formula, space group, case, theory, remark, result
Hg3CdTe4, P-43m, -, r²SCAN+rVV10, -, shear modulus 13 GPa; Young's modulus 36 GPa
Ca3TeO6 (calcium orthotellurate), R-3, -, r²SCAN+rVV10, -, density 4.10 g/cm³; energy above competing phases 8 meV/atom; cohesive energy 5.30 eV/atom
Rb8Li8Mg7TiO16, P1, -, r2SCAN meta-GGA, -, formation energy -2.08 eV/atom
K3In2Te4, P-1, (100) surface, r2SCAN meta-GGA, -, surface energy 0.10 J/m2
D022-TiGa3, -, (110)-oriented surface, r2SCAN meta-GGA, -, surface energy 1.45 J/m2
MgAuIn, F-43m, (331) surface, r2SCAN meta-GGA, -, surface energy 0.86 J/m2
La12Bi3PaO28, C2/m, -, r²SCANh, -, formation energy -3.17 eV/atom
Zr3BiN, Cmcm, (010)-oriented surface, r2SCAN meta-GGA, -, surface energy 1.04 J/m2
Tl2TiO3, Pnma, -, HSE06 hybrid DFT, -, magnetic moment 0.00 μB/atom
Mg8InSb7F40, P1, -, r2SCAN meta-GGA, -, shear modulus 30 GPa; Young's modulus 74 GPa
ZrPdGa2, Pnma, (013) surface, r2SCAN meta-GGA, -, surface energy 1.71 J/m2
Nb25S48, Cm, -, r2SCAN meta-GGA, the magnetic order is undecided, largest atomic moment 0.43 μB; magnetisation 0.00 T; size of the spin polarisation at Fermi level 0.00 %; lead of parallel spins over the best other order -4 meV per magnetic atom
IrCu, R-3m, -, r2SCAN meta-GGA, the magnetic order is undecided, magnetic moment 0.19 μB/atom
TbFeO3 (terbium orthoferrite), Pnma, (100)-oriented surface, r²SCAN+U+rVV10, about 0.7 eV less on a face of like energy; 4f levels left out, semilocal electron affinity 3.61 eV; semilocal ionisation energy 6.29 eV
YZn3P3, P6_3/mmc, -, an optimally tuned hybrid (PBE-based), -, tuned share of exact exchange at short range 19.9 %; spread of the Wannier function that it's tuned on 3.94 Å²
Sm2CuIn3, P3m1, -, r2SCAN meta-GGA, -, formation energy -0.57 eV/atom